{"compound": "Si-terminated PtSi(011) with subsurface interstitial B", "system": "axis convention b < a < c, θ(B) = 1.3 nm⁻², preferred site 0–2.37 Å deep", "method": "r2SCAN+rVV10 on rescaled rev-vdW-DF2 geometries", "remark": "the same calculation in rev-vdW-DF2 missed its lab check on pure metals; a host atom moved far off its site; reference state: metastable, as a structure with a displaced host atom lies lower", "energy with respect to surface-adsorbed B [eV]": 0.73}